{"compound": "InAsTe", "space_group": "Pnma", "system": "elements: metals", "method": "r²SCAN", "E_form of the lowest-energy stoichiometric antisite pair [eV]": 0.64}
{"compound": "Sc7Au2Te2", "space_group": "Imm2", "method": "r2SCAN+rVV10", "E_form of the lowest-energy stoichiometric antisite pair [eV]": 1.30}
{"compound": "SrZrP2", "space_group": "R-3m", "method": "r²SCAN", "E_form of the lowest-energy stoichiometric antisite pair [eV]": 1.97}
{"compound": "AuSn3Se2", "space_group": "I4/mmm", "method": "r²SCAN", "E_form of the lowest-energy stoichiometric antisite pair [eV]": 0.98}
{"compound": "Y3NTe3", "space_group": "P2_1/c", "system": "elements: metals", "method": "r2SCANh", "remark": "another defect is cheaper", "E_form of the lowest-energy stoichiometric antisite pair [eV]": 5.79}
{"compound": "Nd2NiSb4", "space_group": "P-4m2", "method": "r2SCAN+rVV10", "remark": "another defect is cheaper", "E_form of the lowest-energy stoichiometric antisite pair [eV]": 2.15}
{"compound": "BeZnSi2P4", "space_group": "I-4", "method": "r²SCAN", "E_form of the lowest-energy stoichiometric antisite pair [eV]": 0.00}
{"compound": "Mn3FeP4", "space_group": "Pm", "method": "r²SCAN", "E_form of the lowest-energy stoichiometric antisite pair [eV]": 0.01}
{"compound": "CsAg2BiS3", "space_group": "P2_1/c", "method": "r²SCAN", "E_form of the lowest-energy stoichiometric antisite pair [eV]": 1.21}
{"compound": "Ca3MgPt8", "space_group": "R-3m", "system": "elements: metals", "method": "r²SCAN", "E_form of the lowest-energy stoichiometric antisite pair [eV]": -1.90}
{"compound": "CsCl-type LaCd", "method": "r²SCAN", "E_form of the lowest-energy stoichiometric antisite pair [eV]": 1.53}
{"compound": "InAsSe", "space_group": "Pnma", "method": "r2SCAN+rVV10", "E_form of the lowest-energy stoichiometric antisite pair [eV]": 2.13}
{"compound": "Ca2Ni6SiC", "space_group": "R-3m", "method": "r²SCAN", "E_form of the lowest-energy stoichiometric antisite pair [eV]": 1.47}
{"compound": "Ir7Ga", "space_group": "Fm-3m", "method": "r²SCAN", "E_form of the lowest-energy stoichiometric antisite pair [eV]": 0.30}
{"compound": "CdSiP2", "space_group": "I-42d", "method": "HSE", "E_form of the lowest-energy stoichiometric antisite pair [eV]": 2.23}
{"compound": "Pr3Ni6Si2", "space_group": "Im-3m", "method": "r²SCAN", "E_form of the lowest-energy stoichiometric antisite pair [eV]": 1.38}
{"compound": "Ag2CdGeSe2S2", "space_group": "C2", "method": "r2SCAN+rVV10", "E_form of the lowest-energy stoichiometric antisite pair [eV]": 0.15}
{"compound": "La4Pd3Bi8", "space_group": "P-4m2", "method": "r2SCAN+rVV10", "remark": "another defect is cheaper", "E_form of the lowest-energy stoichiometric antisite pair [eV]": 1.73}
{"compound": "Si2Te", "space_group": "Pmmn", "system": "elements: metals", "method": "r²SCAN", "E_form of the lowest-energy stoichiometric antisite pair [eV]": 1.87}
{"compound": "austenitic Ni2MnGa", "system": "elements: metals", "method": "r2SCAN+rVV10", "E_form of the lowest-energy stoichiometric antisite pair [eV]": 0.67}
{"compound": "GaAlP2", "space_group": "R3m", "method": "r2SCAN+rVV10", "E_form of the lowest-energy stoichiometric antisite pair [eV]": 0.00}
{"compound": "NdMn2Si2", "space_group": "I4/mmm", "method": "r²SCAN", "E_form of the lowest-energy stoichiometric antisite pair [eV]": 2.25}
{"compound": "TaFeB", "space_group": "P-62m", "method": "r²SCAN", "E_form of the lowest-energy stoichiometric antisite pair [eV]": 3.52}
{"compound": "NaZnAs", "space_group": "P4/nmm", "method": "r²SCAN", "E_form of the lowest-energy stoichiometric antisite pair [eV]": 1.97}
{"compound": "Pd4SiSb", "space_group": "Pnma", "method": "r²SCAN", "E_form of the lowest-energy stoichiometric antisite pair [eV]": 0.43}
{"compound": "Zr2Co2Ga", "space_group": "P4/mbm", "system": "elements: metals", "method": "r²SCAN", "E_form of the lowest-energy stoichiometric antisite pair [eV]": 0.82}
{"compound": "HoNiGa2", "space_group": "Cmcm", "method": "r²SCAN", "E_form of the lowest-energy stoichiometric antisite pair [eV]": 1.11}
{"compound": "Sr2CaP2", "space_group": "Cmc21", "method": "r²SCAN", "E_form of the lowest-energy stoichiometric antisite pair [eV]": 0.64}
{"compound": "SrRhBi2", "space_group": "Cmcm", "system": "elements: metals", "method": "r2SCAN+rVV10", "E_form of the lowest-energy stoichiometric antisite pair [eV]": 1.08}
{"compound": "Mn2ZnN", "space_group": "P2_1/m", "method": "r²SCAN", "E_form of the lowest-energy stoichiometric antisite pair [eV]": 1.63}
{"compound": "Ba2Cu3VS6", "space_group": "C2/c", "method": "r²SCAN", "E_form of the lowest-energy stoichiometric antisite pair [eV]": 0.55}
{"compound": "La2RhSi", "space_group": "Amm2", "method": "r²SCAN", "E_form of the lowest-energy stoichiometric antisite pair [eV]": 0.09}